DFT results

CoFe (Pm-3m) by LDA -> net magnetic moment μ 2.16 Bohr magnetons per atom [measured: saturation moment per atom 2.5 μB (ordered CsCl type, 298 K, atomically ordered, approximate value)]
ScTlK$_{2}$Br$_{6}$ (Fm-3m, #225), at 2 GPa by HSE06 -> theoretical smallest valence-to-conduction band gap at the same k-point 3.422 eV
Hf$_{2}$InKO$_{6}$ (P4/mmm, #123), at 5 GPa by r2SCAN -> theoretical electronic band gap 0.58 eV
Ag$_{2}$BaSe$_{2}$ (P-3m1, #164) by PBEsol -> E$_{form}$ -0.85 eV per atom